Formula & Space group & Case & Method & Remark & Result \\
\hline
Ni$_2$AuSn intermetallic & #63 & -1.2% biaxial strain in the (001) plane & PET-MAD-S 1.6 (machine-learned potential) & - & strain energy 2.893 meV/atom; average in-plane stress (tensile positive) -2.812 GPa \\
La$_2$ScTa intermetallic & #25 & - & MACE-MPA-0 (machine-learned potential) & without LO-TO splitting & top zone-centre optical mode 91 cm^-1 \\
cubic Rb2InScF6 & Fm-3m, No. 225 & - & vdW-DF-C09 & - & theoretical band gap 3.8 eV \\
ordered CdSe$_{0.5}$Te$_{0.5}$ & #156 & - & GGA-PBE & - & E$_f$ -0.5 eV/atom \\